Computed values

perovskite BaZrO3 with 6 Ba replaced by Ca in a supercell of 8 formula units, single quasirandom configuration, fully relaxed at zero pressure
functional: DFT-LDA
remark: not checked against measurements; the perovskite cell's tilts and polarity may come from its cation order
E − 0.25 E(perovskite BaZrO3) − 0.75 E(perovskite CaZrO3): 129.6 meV per formula unit